Formula & Symmetry & Case & Theory & Remark & Surface energy [J/m²] \\
\hline
chalcopyrite MgSiAs2 & - & (103) face & r²SCAN & - & 0.9 \\
AsTe3 & R-3m & (10-11) surface & r2SCAN+rVV10 & perhaps lowered by a distortion & 0.3 \\